cadmoselite (CdSe); WC; calculated smallest direct gap: 0.511 eV [lab value: band gap 1.75 eV (n-type)]
IrO2, freestanding sheet, +0.5% biaxial strain in its plane; PBEsol (remark: without LO-TO splitting); top optical phonon: 555 cm⁻¹
Fe3GaC [Pm-3m], spins ferromagnetic; PBE; lattice constant a: 3.769 Å; density: 7.729 g/cm³; mean distance to the nearest neighbour: 2.041 Å
RbNaF2 [R-3m]; PBE0@PBE; calculated smallest direct gap: 8.746 eV